Calculated properties

SiBr2Cl2 on Si-terminated Mo5Si3(110); r2SCAN+rVV10//rev-vdW-DF2 (remark: the same calculation in rev-vdW-DF2 missed its lab check); adsorption energy (negative if bound) -0.50 eV; formation energy (against HCl(g), SiH4(g), HBr(g) and H2(g)) -3.72 eV
SiBr2Cl2 adsorbed on Si-terminated hexagonal MoSi2(10-11); r2SCAN+rVV10//rev-vdW-DF2 (remark: the same calculation in rev-vdW-DF2 missed its lab check); adsorption energy (negative if bound) -0.51 eV; formation energy (against HCl(g), SiH4(g), HBr(g) and H2(g)) -3.73 eV
CO2 adsorbed on H-terminated Si(110), with one H on each top Si atom, undissociated, 0.80 molecules/nm²; RPBE-D3//r2SCAN+rVV10 (remark: not checked against measurements); adsorption energy (negative if bound) -0.13 eV
RuCpEt(CO)2 adsorbed on β-Si3N4(0001) with 6.0 NH2 and 6.0 NH per nm², undissociated, 0.67 molecules/nm²; ωB97M-V//r2SCAN+rVV10 (remark: not checked against measurements); adsorption energy (negative if bound) -0.63 eV
Hf(NMe2)4 adsorbed on hydroxylated wurtzite ZnO(10-10), with 3.0 terminal OH, 3.0 bridging OH and 3.0 H2O per nm², undissociated, 0.75 molecules/nm²; HSE06-D3//r2SCAN+rVV10 (remark: not checked against measurements; at best metastable, as a reacted form is lower in r2SCAN+rVV10); adsorption energy (negative if bound) -1.50 eV
TiI3 adsorbed on Si/Ti-terminated Ti5Si3(0001); RPBE//rev-vdW-DF2 (remark: the same calculation in rev-vdW-DF2 missed its lab check; its magnetic state may differ from rev-vdW-DF2's); adsorption energy (negative if bound) -3.40 eV; formation energy (against Ti(s), HI(g) and H2(g)) -6.00 eV
CO/ε-TaN(10-11) (N-terminated surface); RPBE//rev-vdW-DF2 (remark: the same calculation in rev-vdW-DF2 missed its lab check); adsorption energy (negative if bound) -1.22 eV; formation energy (against CH4(g), H2O(g) and H2(g)) 1.50 eV
[AlMe2Cl]2 adsorbed on hydroxylated α-Al2O3(0001), with 15.3 bridging OH per nm², undissociated, 0.73 molecules/nm²; RPBE-D3//r2SCAN+rVV10 (remark: not checked against measurements; partly dissociated, with a bond stretched by over 18%); adsorption energy (negative if bound) -1.45 eV
CH3NCH2 on the Al/Co-terminated (110) surface of CoAl; rev-vdW-DF2 (remark: this method missed its lab check); adsorption energy (negative if bound) -2.00 eV; formation energy (against CH4(g), NH3(g) and H2(g)) 1.10 eV
CHCCHCO adsorbed on Si-terminated CoSi2(111); RPBE//rev-vdW-DF2 (remark: the same calculation in rev-vdW-DF2 missed its lab check); adsorption energy (negative if bound) -1.87 eV; formation energy (against CH4(g), H2O(g) and H2(g)) 6.94 eV
AlHCl2 adsorbed on Ni(111); optB88-vdW//rev-vdW-DF2 (remark: the same calculation in rev-vdW-DF2 missed its lab check; some starts fell apart, so it may be short-lived); adsorption energy (negative if bound) -1.73 eV; formation energy (against Al(s), HCl(g) and H2(g)) -3.64 eV
SiH4 on an otherwise clean Cu(100) surface, undissociated, 0.99 molecules/nm²; RPA@PBEsol//r2SCAN+rVV10 (remark: not checked against measurements; the RPA's k-mesh may be too coarse; at best metastable, as a reacted form is lower in r2SCAN+rVV10); adsorption energy (negative if bound) -0.12 eV